{"compound": "C14H8N4S2", "space_group": "P21/c", "method": "r2SCAN + spin-orbit coupling", "valence-band spin splitting Δ_v [meV]": 0.00, "k-linear spin-splitting coefficient of the valence band [eV Å]": 0.00, "spin-splitting energy ΔE (CB) [meV]": 0.00, "k-linear conduction-band spin-splitting coefficient [eV Å]": 0.00}
{"compound": "Ge₃AsP₂", "space_group": "C2/m, no. 12", "method": "r2SCAN + spin-orbit coupling", "valence-band spin splitting Δ_v [meV]": 0.00, "k-linear spin-splitting coefficient of the valence band [eV Å]": 0.00, "spin-splitting energy ΔE (CB) [meV]": 0.00, "k-linear conduction-band spin-splitting coefficient [eV Å]": 0.00}
{"compound": "Sr₆As₂PI₃", "space_group": "C2/m, no. 12", "method": "r2SCAN + spin-orbit coupling", "valence-band spin splitting Δ_v [meV]": 0.00, "k-linear spin-splitting coefficient of the valence band [eV Å]": 0.00, "spin-splitting energy ΔE (CB) [meV]": 0.00, "k-linear conduction-band spin-splitting coefficient [eV Å]": 0.00}
{"compound": "Ba₂CaB₂O₆", "space_group": "C2/m, no. 12", "method": "r2SCAN + spin-orbit coupling", "valence-band spin splitting Δ_v [meV]": 0.00, "k-linear spin-splitting coefficient of the valence band [eV Å]": 0.00, "spin-splitting energy ΔE (CB) [meV]": 0.00, "k-linear conduction-band spin-splitting coefficient [eV Å]": 0.00}